According to GGA-PBEsol, B2NP (I-42d, no. 122) (uniaxial strain ε = +1% along [100]) has a lowest optical phonon at the zone centre (negative if imaginary) of 388.9 cm⁻¹, a mean lattice thermal conductivity at 300 K of 204.2 W/(m K), a lattice thermal conductivity across the c axis at 300 K of 212.0 W/(m K), a lattice thermal conductivity along the c axis at 300 K of 188.6 W/(m K) and a mean lattice thermal conductivity at 300 K with a single isotope of each element of 219.3 W/(m K).
At the r²SCAN+D3(BJ) level, Sn3TeS3Se2 (P3m1) shows a lowest optical phonon at the zone centre (negative if imaginary) of 17.85 cm⁻¹.
At the HSE level, molybdenum monocarbide (Cmcm, no. 63) (at 4 GPa) shows a lowest optical phonon at the zone centre (negative if imaginary) of 139.1 cm⁻¹.
At the r²SCAN level, SrCaAgP (F-43m, no. 216) shows a lowest optical phonon at the zone centre (negative if imaginary) of 90.30 cm⁻¹.
At the GGA-PBEsol level, YAsO3 (R3m, no. 160) shows a lowest optical phonon at the zone centre (negative if imaginary) of 131.0 cm⁻¹, a mean electronic relative permittivity of 3.491, a long-wavelength refractive index (mean over directions) of 1.869 and a birefringence (extraordinary less ordinary index) of -0.090.
According to GGA-PBEsol, tetragonal copper cadmium germanium selenide (uniaxial strain ε = -0.8% along [100]) has a lowest optical phonon at the zone centre (negative if imaginary) of 43.73 cm⁻¹.
According to PET-MAD-S 1.6 (machine-learned potential), Sc2Ru3Ga (Cmmm) has a lowest optical phonon at the zone centre (negative if imaginary) of 104.5 cm⁻¹.
According to HSE, CuAg3Si2Se6 (P1, no. 1) (at 0.5 GPa) has a lowest optical phonon at the zone centre (negative if imaginary) of 29.04 cm⁻¹.